First-principles data

silicon, Ge–Cr defect pair (Ge(Si)–Crᵢ), charge +1, spin 5/2, about C2v symmetry, nucleus: Si with 4 Si at 2.33 to 2.42 Å and 1 Cr at 2.47 Å, 2.47 Å from the atom with the most spin, mean of 2 alike / PBEsol on HSE06 geometries / Voronoi atomic spin population ρ 0.130 electrons
zinc-blende GeSi (space group F-43m), Y on Si's site, ordered model, charge +1, Y relaxed off the site / r²SCAN (remark: rough, as its electronic state depends on the k-points; sensitive to a small gap between the defect's levels) / Y–Ge bond-stretching force constant (closest Ge atom among the neighbours of Y and of its original site) 6.7 eV/Å² / Y–Ge bond-stretching force constant k (2nd closest Ge among the neighbours of Y and of its original site) 6.1 eV/Å² / Y–Ge bond-stretching force constant (3rd to 4th closest Ge atoms among the neighbours of Y and of its original site) 4.9 eV/Å²
free-standing brookite TiO₂ nanosheet with (100) faces and 6 cation layers, indexed on a 9.2 × 5.4 × 5.1 Å cell, with 1 HF taken up on each face per 28 Å² cell / r2SCAN+rVV10 (remark: not checked against measurements) / average bond distance of surface fluorine coordinated by 1 cation 1.82 Å / average partial charge (Bader) on surface F attached to 1 cation -0.68 e / avg. bond length of surface O (CN = 2) 1.82 Å / mean Bader charge of 2-coordinate oxygen at the surface -1.02 e / avg. bond length of surface O (CN = 3) 1.94 Å / mean Bader charge of 3-coordinate oxygen at the surface -1.15 e
low-density amorphous InGaZnO₄ (5.24 g/cm³), O atom (bonded to 2 In, 1 Ga and 1 Zn at 1.86 to 2.53 Å), defect-free, quenched sample 3 / r2SCAN with semicore states (remark: such values missed their lab check; a learned potential made the glass) / C_Q(¹⁷O) -3.69 MHz
reaction Ru(C6H6)(tmm)(g) + 8 H2O(g) → Ru(s) + C6H6(g) + 4 CO2(g) + 11 H2(g), tmm: trimethylenemethane / r2SCAN+rVV10//rev-vdW-DF2 (remark: this method missed its lab check, putting depositions too far uphill) / reaction energy (electronic) 2.94 eV / Gibbs free energy of reaction at 200 °C and 1 bar partial pressure of each gas -2.61 eV / Gibbs free energy of reaction at 300 °C and 1 bar partial pressure of each gas -3.37 eV / Gibbs free energy of reaction at 400 °C and 1 bar partial pressure of each gas -4.15 eV
gas-phase reaction MoCp(allyl)(CO)2 → MoCp(CO)2 + allyl / r2SCAN-D4//PBE0-D3(BJ) (remark: not checked against measurements; a ground state's spin is unsure) / DH_298 (bond dissociation enthalpy) 314.6 kJ mol⁻¹
Al(C2H5)F2 adsorbed on Al/Ir-terminated IrAl(110) / optB88-vdW//rev-vdW-DF2 (remark: the same calculation in rev-vdW-DF2 missed its lab check on binding energies) / ΔG_ads (harmonic approximation, 200 °C, 10 Pa) -0.83 eV / ΔG_ads (harmonic approximation, 300 °C, 10 Pa) -0.55 eV / ΔG_ads (harmonic approximation, 400 °C, 10 Pa) -0.27 eV
Pt(111) with a terrace Cl density of 5.6 per nm², etch step *PtCl2 + *Cl → PtCl3(g) (the Pt is an adatom, and takes Cl from the terrace), 1.07 nm² cell / r2SCAN+rVV10 (remark: not checked against measurements; its electronic state is in doubt; the open-shell product is less sure) / overall barrier including desorption (largest rise from any state to a later one) 4.02 eV
ScRuGe (space group P6̄2m, no. 189), r2SCAN structure / LAK + Boltzmann transport with a constant relaxation time (remark: the same calculation in r2SCAN missed its lab check on Hall coefficients for a constant mean free path; the mean Hall coefficient's sign depends on the scattering that is assumed; so anisotropic that a polycrystal's value can lie far from the mean; numerically unsure, as it hardly conducts in one direction) / ordinary low-field Hall coefficient RH for B ∥ a at 295 K (negative for electrons) 2.81 ×10⁻¹⁰ m³/C / low-field ordinary Hall coefficient RH at 295 K for B ∥ c 55.2 ×10⁻¹⁰ m³/C / low-field ordinary Hall constant at 295 K, averaged over field directions (positive if hole-like) 20.3 ×10⁻¹⁰ m³/C
aqueous cleavage of the Hf-O bond of Hf(OH)3-OY(OH)2(H2O) (a cluster model of doped or mixed HfO2) by OH⁻, 3 further explicit waters, etchant at 1 mol/L, hydrolysis / LC-ωPBE-D3(BJ)/SMD//B3LYP-D4 (remark: this method missed its lab check; includes the metal's uptake of water; the metal may hold too few waters; forms with a further bridge, which can be much lower, were left out) / Gibbs energy change ΔG for forming the prereaction complex from the separated reactants at 25 °C -116.9 kJ mol⁻¹ / free energy barrier to Hf–O bond breaking measured from the isolated reactants at 25 °C -54.0 kJ mol⁻¹ / Gibbs free energy of the product complex relative to the separated reactants at 25 °C -64.9 kJ mol⁻¹
pristine (110) facet of W, ordered monolayer of the amine C4H11N (R-NH2 → RNH2*, R = butyl), 4.04 molecules per nm², 2 per cell / optB88-vdW on rev-vdW-DF2 geometries (remark: not checked against measurements) / ΔE_rxn per molecule (vs uncoated surface + gas, negative if favourable) -1.50 eV
monoclinic hafnium oxide, H–H defect pair (Hᵢ–Hᵢ), charge 0, atom: Hf with 2 H at 2.03 to 2.09 Å and 7 O at 2.07 to 2.25 Å, 2.0 Å from the defect / r²SCAN / Hf Bader charge q (ground state) 2.63 e / defect-induced change in the Bader charge on hafnium -0.02 e
β-Si3N4(0001) with 6.0 NH2 and 6.0 NH per nm², band of the rock of NH2 bonded to Si (the 3rd highest in wavenumber of 3 such; one mode per cell) at the reacting site after the step N-H* + Hf(NMe2)4 → N-Hf(NMe2)3* + HNMe2, 1.5 nm² cell / rev-vdW-DF2 (remark: such values missed their lab check in r2SCAN+rVV10; the product may have lower forms; less sure, as it couples to atoms that were held) / ν̃_harm 792 cm^-1
sapphire (alumina), C–N defect pair (C(Al)–N(O)), charge +1, spin 1/2, about C1 symmetry, nucleus: Al with 5 O at 1.76 to 2.06 Å and 1 N at 2.13 Å, 2.13 Å from the atom with the most spin / PBEsol on HSE06 geometries (remark: this charge is never the stable one; the isotropic part lacks core polarization) / isotropic component of the aluminum-27 hyperfine interaction -8.66 MHz / ²⁷Al anisotropic hyperfine constant b (A∥ = a + 2b) 0.49 MHz
H⁻ formation from CH₂FCH=CH₂ by gas-phase DEA with CHFCHCH₂ as the neutral co-product, parent molecule: 3-fluoropropene / PBE0-D3(BJ)//ωB97X-D3(BJ) (remark: not checked against measurements) / thermochemical threshold Eth(0 K) 2.75 eV
Ti at the Cu/TiN coincidence phase boundary with (111) planes facing each other and N-terminated TiN, one solute atom per 0.66 nm², matched at 4:3 surface cells, rotated by 30°, TiN strained by -2.4% and -2.4% / PBEsol (remark: not checked against measurements; an idealized interface, with no sites tried inside the TiN; the two sides sheared, so it depends on the coverage) / lowest segregation energy, referenced to a substitutional site in bulk Cu (negative values favour segregation) -2.75 eV
clean (111) surface of copper, reaction MoO2Cl2 → MoO2Cl* + Cl* at a full inhibitor layer of acetic acid (bound by AcOH → C2H3O2* + ½ H2; 6.7 per nm²), less one molecule per cell,, 1.48 nm² cell, gas at 10 Pa / transition-state theory on optB88-vdW//r2SCAN+rVV10 (remark: not checked against measurements; from a constrained structure, not a true saddle; the inhibitors move aside, over an unknown barrier; the product can fall back, so it assumes a further step that takes 1 s; the top may be a constrained point on the way into the layer; with estimated vibrations) / log10 of net reaction events per site per second at 250 °C, disregarding competing reactions -4.5 / log10 of net reaction events per site per second at 400 °C, disregarding competing reactions -6.4 / log10 of net reaction events per site per second at 550 °C, disregarding competing reactions -7.5
wurtzite AlN with Zn on 8.33% of the cation sites and Zr on 8.33% of the cation sites, stress-free, one quasi-random Al40Zn4Zr4N48 cell / PBEsol (remark: the same calculation in r2SCAN+rVV10 missed its lab check) / ε∞,⊥ 5.12 / high-frequency relative permittivity ε∞ along c 5.46
diffusion of the pair of substitutional S and a vacancy on Al sites along the Σ5 (310)[001] symmetric tilt grain boundary in L12 Al3Sc / PBEsol (remark: not checked against measurements) / migration energy along [001] 1.38 eV / migration energy along [13̄0] 2.24 eV / excess migration barrier over bulk for the easiest direction 0.03 eV / migration barrier in the easiest direction minus the bulk's, plus the segregation energy -2.31 eV
silicon carbodiimide nitride (space group Aea2, no. 41), O on the N site, on the 8b site with 1 C neighbours at a mean 1.21 Å / DD-RSH-CAM (remark: this method missed its lab check on levels) / zero-phonon line (ZPL) for hole capture at q = 0 3.88 eV / dFC (hole capture, initial charge state 0) 2.75 eV / mean phonon energy of the q → q + 1 hole-capture transition with q = 0 106 meV / lower bound on the Huang–Rhys factor S for hole capture in charge state 0 26.0 / classical barrier for nonradiative hole capture in charge state 0 0.12 eV
4H-SiC (space group P63mc), interstitial Co / r2SCAN with HSE06 band edges (remark: a lower state may be missing; a charge may not be stable; such peaks were too low in GaN) / peak photon energy emitted if hole capture by the 0 charge state is radiative 1.08 eV
bixbyite indium oxide (space group Ia3̄, no. 206), Al on the In site, on the In site with 6 O neighbours at a mean 2.18 Å, net spin 1 μB at charge +1 and 0 μB at charge 0, in a metastable form at charge +1 / HISS (remark: the host also self-traps holes; such values missed their lab check) / vertical photoionization energy for hole emission from charge state +1 2.30 eV
tetragonal P42/nmc ZrO₂ with Al substituting 18.8% of the cation sites and charge-compensating vacancies on 4.69% of the O sites, stress-free, one quasi-random Zr26Al6O61 cell / LDA (remark: not checked against measurements; the tetragonal cell is distorted, and is tetragonal only on average) / smallest pseudocubic lattice constant 4.968 Å / intermediate axis length of the pseudocubic unit cell 5.017 Å / largest pseudocubic lattice parameter 5.100 Å
amorphous In-Ga-Zn-O (In:Ga:Zn = 1:2:1), O vacancy holding one H (charge 0; as H on metal; the missing O was bonded to 1 In and 2 Ga; nearest metals In at 1.7 Å, Ga at 1.8 Å, In at 2.7 Å, Ga at 2.8 Å and Ga at 3.3 Å) / HSE06 on r2SCAN geometries (remark: not checked against measurements; a learned potential made the glass; it may ionize in a larger cell; this form is never the stable one in HSE06) / standard deviation of the full EPR spectrum due to In, Ga and H hyperfine splittings 249.4 mT / rms width of the whole ESR spectrum from In, Ga and H hyperfine coupling with the dominant nucleus omitted 42.2 mT / effective fraction of the ~170-atom cell over which the spin is delocalised (participation ratio) 0.050
S/Al(111) with 1.2 S atoms nm⁻² adsorbed on the originally clean surface, removal of one surface atom as Al(g), 0.83 nm² cell / r2SCAN+rVV10 (remark: not checked against measurements; an upper bound) / E_removal (easiest site found, any ligands from the surface) 4.48 eV
two-atom system of uncharged He and N in free space, lowest electronic state found, relative to the separate atoms / scalar-relativistic r2SCAN (remark: not checked against measurements) / V(r = 0.6 Å) 21.63 eV / V(r = 0.7 Å) 12.23 eV / V(r = 0.8 Å) 7.716 eV / V(r = 0.9 Å) 5.535 eV / V(r = 1 Å) 4.456 eV / V(r = 1.1 Å) 3.898 eV
monoclinic zirconia, F interstitial defect, net spin 2 μB at charge +1 and 1 μB at charge 0, in a metastable form at charge 0 / HSE06 (remark: the same atoms are lower as another defect; the host itself traps this carrier about as well) / (0/+) charge transition level above the VBM 0.68 eV / (0/+) charge transition level below the CBM 4.61 eV
the gas-phase dissociative electron attachment e⁻ + GeMe2(tBu) → GeMe(tBu)⁻ + CH3 / r2SCAN-D4//ωB97X-D3(BJ) (remark: not checked against measurements) / thermochemical threshold Eth(0 K) 1.23 eV
Si₂H₆* ⟶ SiH₃SiH₂* + H* at the Si-terminated (011) facet of RhSi (MnP structure type, lattice constants b < a < c) / rev-vdW-DF2 (remark: this method missed its lab check; no saddle, as the path falls straight to the products) / ΔE_max of the proposed path vs. adsorbed reactant 0.04 eV / maximum energy along the proposed reaction path, relative to the gas-phase reactant -0.82 eV
SiH₂N(CH₃)₂ on Mo(110) / rev-vdW-DF2 / minimum bond length from adsorbed-species nitrogen to surface molybdenum 2.30 Å / minimum bond length from adsorbed-species silicon to surface molybdenum 2.51 Å / minimum bond length from adsorbed-species hydrogen to surface molybdenum 1.91 Å / maximum C–N bond distance in the adsorbate 1.48 Å / internal N-Si bond length of the adsorbate 1.85 Å / maximum Si–H bond distance in the adsorbate 1.64 Å
splitting of chemisorbed W(CH₃)₆ into adsorbed W(CH₂)(CH₃)₅ and a hydrogen adatom on Si-terminated WSi₂(112) with the tetragonal structure / r2SCAN+rVV10//rev-vdW-DF2 (remark: this method puts whole depositions too far uphill) / ΔrE for separately adsorbed species -1.27 eV
Cu₂O(100) surface bearing 5.6 bridging OH groups per nm², representing the native oxide of copper, WCl5 adsorbed, 1.43 nm² cell, gas at 10 Pa / transition-state theory on rev-vdW-DF2//r2SCAN+rVV10 (remark: not checked against measurements; a lower, reacted state exists; an electron probably moves on adsorption; includes a rearrangement of the surface) / log10(equilibrium coverage) of the molecularly adsorbed species at 250 °C, as a fraction of sites and with reactions neglected -0.1